At the r2SCAN level, ScMoTc₂ in Fm3̄m (remark: the magnetic order is undecided) shows a largest atomic moment of 0.18 μB, a magnetisation of 0.06 T, a size of the spin polarisation at Fermi level of 12 % and a lead of parallel spins over the best other order of 2 meV per magnetic atom.
At the HSE06, on the structure from r2SCAN, of the electrons alone, at long wavelengths level, MgNb₂O₆ in P3̄ shows a refractive index in HSE06 of 2.050 and a birefringence in HSE06 of 0.397.
According to HSE06, Li2BaGeSe4 in I-42m has a volume of 25.8 Å³/atom.
According to r2SCAN+rVV10, perovskite CaZrS3 in Pnma has a density of 3.44 g/cm³, an energy above competing phases of 19 meV/atom and a cohesive energy of 5.54 eV/atom.